Computed values

At the PBEsol, Reuss's bound at 300 K level, NdRu2BeC (Cmcm, no. 63) shows a PBEsol-calculated K_Reuss at room temperature of 170 GPa.

According to r²SCAN, NaGaSnO4 (P2_1/m, no. 11) has an E_form of -1.92 eV atom⁻¹.

According to r²SCAN, Na2TaNbO6 (R-3, no. 148) has a magnetic moment of 0.00 μB/atom.

At the the Bethe-Salpeter equation (on r²SCAN's bands) level, Li2CuVS4 (P-42m) (gap: HSE06) shows a BSE binding energy of the lowest singlet exciton of 1.188 eV, a first bright exciton energy above S1 of 328 meV, an offset above S1 of the lowest singlet exciton that is not optically dark of 201 meV, a total oscillator strength f_tot of the first bright exciton of 0.11 per nm³, a lowest bright exciton oscillator strength for optimally polarised light of 0.2 per nm³ and an exciton singlet–triplet splitting of 120.3 meV.